First-principles data

When Al7As3Bi4 (R3m) is calculated with DFT-PBEsol, the ΔHf is -0.06 eV/atom. We ran DFT-PBEsol on trigonal GaFe5 (#164) and found that its ΔHf is -0.09 eV/atom. When tetragonal CuMnAl4 (#123) is calculated with optB86b-vdW (remark: doubtful: it includes the strain energy of another functional's geometry), the ΔHf is -0.19 eV/atom. When H4Hg2P2BrCl (Pmm2) is calculated with r2SCAN+D3(BJ), the ΔHf is -0.31 eV/atom.